DFT results

| crystal | space group | case | functional | remark | result |
|---|---|---|---|---|---|
| monoclinic CaTiGeO5 | C2/c | Ta-on-Ti substitution, substituted fraction x = 1/4 | r2SCAN | - | computed widest gap near the Fermi level 3.293 eV; computed gap between filled and empty levels 0.141 eV |
| tetragonal Mg6CoNiO8 | P4/mmm | neutral Mg monovacancy (site 3 of 3), cell size N_atoms = 32 | PBEsol+U | - | net spin moment of the cell 11.99 μB; largest spin moment on one atom 3.054 μB |
| monoclinic CaCoGa4 | P21/m | Ir-on-Co substitution, substituted fraction x = 1/4 | PBEsol | - | density of states within about 0.4 eV of the Fermi level 0.490 states/eV per atom |
| orthorhombic MnFeB3(0 0 1) slab | Cmcm | 8.8 Å thick layer | HSE06 | - | work function 5.06 eV |
| CrB-type ScSi | Cmcm | Na substituting for Sc, 1 in 14 | r²SCAN+SOC | doubtful: it includes the strain energy of another functional's geometry | substitution energy 2.40 eV |
| orthorhombic Nb8Ir | Fmmm | - | PBEsol | - | lowest optical phonon at the zone centre (negative if imaginary) 116.1 cm⁻¹ |
| Fe3Al2Si3 | P-1 | Hf substituting for Fe (12-fold site), 1 in 12 | r2SCAN | - | lattice constant a 4.600 Å; lattice constant b 6.400 Å; lattice constant c 7.524 Å; mean distance from the doped site to its 12 nearest neighbours 2.706 Å; change in volume per atom 4.436 % |
| monoclinic Ba3AuAg3(1 0 0) slab | C2/m | 11.2 Å thick layer | r²SCAN+SOC | - | density of states within about 0.2 eV of the Fermi level 0.613 states/eV per atom |